DFT results

LuTaN2O (#46) by PBEsol => mean electron mass 0.46 electron masses
ZrSi2O6 (P-31m) by OFR2 => mean electron mass 1.04 electron masses
Rb2NaIrCl6 (#225) by vdW-DF3-opt2 => mean electron mass 0.63 electron masses
Ga7N3As4 (#146) by optB88-vdW => mean electron mass 0.03 electron masses
In3Ga5P2As6 (#160) by r2SCAN => mean electron mass 0.04 electron masses
Cs2TeCl4I2 (#87) by LAK => mean electron mass 0.40 electron masses
LiMgZrAu (#216) by PBEsol => mean electron mass 0.35 electron masses
Sr3Sc4O9 (#166) by r2SCAN => mean electron mass 0.66 electron masses